Computed values

Q: What does r2SCAN give for Pd3Pt2Sb2 (C2/m)?
A: The Re εr at 633 nm wavelength is -3.8 and the imaginary part of the dielectric constant at a wavelength of 633 nm is 17.

Task: estimate the r2SCAN result for VRh6Ge (P4/mmm).
Answer: Re εr at 633 nm wavelength -15 and imaginary part of the dielectric constant at a wavelength of 633 nm 53

Q: What does r2SCAN give for NaSn5 (P-421m)?
A: The Re εr at 633 nm wavelength is 6.3 and the imaginary part of the dielectric constant at a wavelength of 633 nm is 22.

Task: estimate the r2SCAN result for MnNiCuIn (F-43m).
Answer: Re εr at 633 nm wavelength -4.7 and imaginary part of the dielectric constant at a wavelength of 633 nm 9.9

Q: What does r2SCAN give for NbPdAu (I4mm)?
A: The Re εr at 633 nm wavelength is -11 and the imaginary part of the dielectric constant at a wavelength of 633 nm is 18.

Task: estimate the r2SCAN result for Sc4BiAs2 (Cmcm).
Answer: Re εr at 633 nm wavelength 12 and imaginary part of the dielectric constant at a wavelength of 633 nm 12

Q: What does r2SCAN give for La2MgRh2 (Immm)?
A: The Re εr at 633 nm wavelength is 2.9 and the imaginary part of the dielectric constant at a wavelength of 633 nm is 17.

Q: What does r2SCAN give for La3Pd4Ge2Si2 (Immm)?
A: The Re εr at 633 nm wavelength is -0.36 and the imaginary part of the dielectric constant at a wavelength of 633 nm is 8.7.